Calculated properties

RPA, on RPBE's structures gives a B11 TiAg(001) slab [P4/nmm] (sites: 2) an adsorption energy of CO in the RPA of -0.01 eV.
RPA, on RPBE's structures predicts that the (111) surface of Ba2PdGeSi2 [Fmmm] has an adsorption energy of CO in the RPA of -0.73 eV.
RPA, on RPBE's structures gives a trigonal Ni3Ga2Al(11-20) slab [P-3m1] an adsorption energy of CO in the RPA of -0.72 eV.
the study of adsorption in the RPA (on RPBE's orbitals and r2SCAN's structures) predicts that the (100) surface of Zr2IrAu3 [Amm2] (sites: 2) has an adsorption energy of CO in the RPA of -1.60 eV and an energy of CO on one atom less that at its best other site, in the RPA of 0.07 eV.
RPA, on RPBE's structures predicts that an orthorhombic Ni2ZnGe3(110) slab [C2221] has an adsorption energy of CO in the RPA of -1.23 eV.
RPA, on RPBE's structures predicts that the (010) surface of TiMoGa6 [Cmcm] has an adsorption energy of CO in the RPA of -1.58 eV.
RPA, on RPBE's structures gives a hexagonal Ni2InSb(11-22) slab [P-6m2] (sites: 2) an adsorption energy of CO in the RPA of -1.19 eV.
the study of adsorption in the RPA (on RPBE's orbitals and r2SCAN's structures) predicts that a cubic ThPdSn(100) slab [F-43m] (sites: 1) has an adsorption energy of CO in the RPA of -0.78 eV.